DFT results

Q: What does r2SCAN+rVV10 give for a freestanding Hf0.5Zr0.5O2 membrane with (100) faces and 6 cation layers, derived from the polar oIII polymorph (Pca2_1) (P along the c axis, layer-ordered Hf/Zr with one cation species per plane, (1×2) in-plane cell, bare surfaces, 1 Zn on Hf sites and 1 O vacancy per 51 Å², dopants at the film centre) (remark: not checked against measurements; the doped film is only metastable; includes a rearrangement of a face)?
A: The solution energy (taking up wurtzite ZnO and giving off monoclinic HfO2) is 1.605 eV per Zn.